Calculated properties

* wurtzite-structure AlN with 8.33% of its cation sites occupied by Lu, (0001) film at +3% biaxial strain, one quasi-random Al44Lu4N48 cell, uniform polarization reversal through the layered hexagonal structure: DFT (LDA) (remark: the same calculation in r2SCAN+rVV10 missed its lab check; real films switch at far lower fields) intrinsic coercive field from max. dE/dP along the path, forward switching 19.0 MV/cm, Ec,int from the path's maximum slope, backward direction 19.0 MV/cm
* AlCl3 adsorbed on bare rutile-phase TiO2(110), coverage 0.87 per nm², intact: r2SCAN+rVV10 shortest bond from adsorbate Cl to surface Ti 2.42 Å, shortest bond from adsorbate Al to surface O 1.90 Å, largest change in Al–Cl bond distance upon adsorption 0.320 Å
* gaseous W(OH), name: hydroxotungsten: binary-encounter-Bethe (BEB) theory on Hartree-Fock orbitals with an ωB97M-V threshold (remark: not checked against measurements; Hartree-Fock's electronic state may differ from DFT's; a ground state's spin is unsure) peak electron-impact total ionization cross section (TICS) 7.36 Å², electron kinetic energy at the ionisation cross-section peak (E_peak) 66 eV
* the gas-phase dissociation RuOF4 → RuOF3 + F: CCSD(T)//ωB97X-D3(BJ) (remark: not checked against measurements; some of this molecule's thresholds have a large triples correction) 0 K bond dissociation energy 2.99 eV
* gaseous MnCl(CO), name: carbonylchloromanganese: binary-encounter-Bethe (BEB) theory on Hartree-Fock orbitals with an ωB97M-V threshold (remark: not checked against measurements; Hartree-Fock's electronic state may differ from DFT's) peak electron-impact total ionization cross section (TICS) 8.89 Å², electron kinetic energy at the ionisation cross-section peak (E_peak) 82 eV
* amorphous In-Ga-Zn oxide (In:Ga:Zn = 2:3:1), Ga atom (bonded to 5 O; 3.93 Å from the defect) at an O vacancy holding one H (charge +1; as H on metal; the missing O was bonded to 2 In and 1 Ga; nearest metals Ga at 1.7 Å, In at 2.1 Å, In at 3.3 Å, In at 3.5 Å and Ga at 3.6 Å): DFT (r2SCAN) (remark: not checked against measurements; a learned potential made the glass; without the cell's charged background, about 0.2 eV higher per unit of positive charge; with the core hole its sign may differ) Ga 1s XPS binding energy shift (initial-state approximation) referenced to the mean of all Ga sites in the defect-free film 0.18 eV, initial-state Ga 1s core-level binding energy shift relative to the same atom in the defect-free structure -0.02 eV
* freestanding Hf0.5Zr0.5O2 membrane with (001) faces and 4 cation layers, derived from the polar oIII polymorph (Pca2_1), polar axis c, Hf and Zr in alternate planes, with 2 H2O taken up on each face per 26 Å² cell, faces named by its polarization as cut: PBEsol on r2SCAN+rVV10 geometries (remark: the same calculation in r2SCAN+rVV10 missed its lab check; the film left that phase as it relaxed, and what it became depends on the search; rough, as the bare film leaves this phase) adsorption energy per H2O relative to the bare film (negative if favorable) -1.390 eV
* amorphous SiO2 slab with an areal density of 4.1 OH per nm², etch step (*O)3Si(OH) + HCl(g) → (*O)2SiCl(OH) + *OH (HCl breaking the Si-O back bond), at a site where one Si atom starts bonded to O at 1.60, O at 1.63, O at 1.64, O at 1.64 Å, 1.45 nm² cell: r2SCAN+rVV10 (remark: one patch of a glass that a learned potential made; one site of one small amorphous model; the surface is metastable, as it has a lower form) interatomic Si-Cl distance in the activated complex (bond made by the reaction) 2.53 Å, interatomic O-H distance in the activated complex (bond made by the reaction) 1.04 Å, Cl-H separation at the saddle point (bond broken in the reaction) 1.83 Å, Si-O separation at the saddle point (bond broken in the reaction) 1.79 Å, lower-bound estimate of the imaginary harmonic frequency at the transition state 187 cm-1